DFT results

LDA run on Mg2Sn2As3 in R3m, (11-20) surface, 10.1 Å film (remark: doubtful: it includes the strain energy of another functional's geometry) finished: surface energy = 0.54 J/m²